Calculated properties

GeSi₂Se₆(201̄) surface (space group C2/c) / the study of adsorption in HSE06+D4 (starting from r2SCAN+rVV10's structures) / CO adsorption energy (HSE06+D4) -0.31 eV
ethanedinitrile(001) surface (space group Pbca) / the study of adsorption in HSE06+D4 (starting from r2SCAN+rVV10's structures) / CO adsorption energy (HSE06+D4) -0.11 eV
InPS₄(100) surface (space group I4̄) / the study of adsorption in HSE06+D4 (starting from r2SCAN+rVV10's structures) / CO adsorption energy (HSE06+D4) -0.41 eV
InZr2Te4 (space group P2/m), (001) surface / the study of adsorption in HSE06+D4 (starting from r2SCAN's structures) / CO adsorption energy (HSE06+D4) -0.04 eV
Sr₂Sn(001) surface (space group Pnma) / the study of adsorption in HSE06+D4 (starting from r2SCAN+rVV10's structures) / CO adsorption energy (HSE06+D4) -0.94 eV
NaZn₄As₃(101̄4) surface (space group R3̄m) / the study of adsorption in HSE06+D4 (starting from r2SCAN's structures) / CO adsorption energy (HSE06+D4) -0.30 eV
ilmenite-type zinc metatitanate(0001) surface (space group R3̄) / the study of adsorption in HSE06+D4 (starting from r2SCAN's structures) / CO adsorption energy (HSE06+D4) -0.39 eV / H₂O adsorption energy (HSE06+D4) -0.79 eV / CO adsorption energy minus H₂O adsorption energy using HSE06 with Grimme's D4 dispersion correction 0.39 eV
La2SbN (space group P21/m), (001) surface, slab: large / the study of adsorption in HSE06+D4 (starting from r2SCAN's structures) / CO adsorption energy (HSE06+D4) -0.36 eV
ZnZrCl₆(0001) surface (space group P3̄1c) / the study of adsorption in HSE06+D4 (starting from r2SCAN+rVV10's structures) / CO adsorption energy (HSE06+D4) -0.08 eV
Ca₅Al₂Sb₆(041) surface (space group Pbam) / the study of adsorption in HSE06+D4 (starting from r2SCAN's structures) / CO adsorption energy (HSE06+D4) -0.36 eV
Rb4Au6Se3S2 (space group P31m), (10-10) surface / the study of adsorption in HSE06+D4 (starting from r2SCAN+rVV10's structures) / CO adsorption energy (HSE06+D4) -0.44 eV
AgCd2InS4 (space group Pmn21), (110) surface, slab: large / the study of adsorption in HSE06+D4 (starting from r2SCAN's structures) / CO adsorption energy (HSE06+D4) -0.37 eV
ordered Cd₀.₅Zn₀.₅Se(112) surface (space group P4̄m2) / the study of adsorption in HSE06+D4 (starting from r2SCAN+rVV10's structures) / CO adsorption energy (HSE06+D4) -0.36 eV
Rb2HgSnTe4 (space group I-42m), (110) surface / the study of adsorption in HSE06+D4 (starting from r2SCAN+rVV10's structures) / CO adsorption energy (HSE06+D4) -0.32 eV
La₃BeInS₇(213̄0) surface (space group P6₃) / the study of adsorption in HSE06+D4 (starting from r2SCAN's structures) / CO adsorption energy (HSE06+D4) -0.53 eV
CsNi(SCN)₃(010) surface (space group P2₁/c) / the study of adsorption in HSE06+D4 (starting from r2SCAN+rVV10's structures) / CO adsorption energy (HSE06+D4) -0.16 eV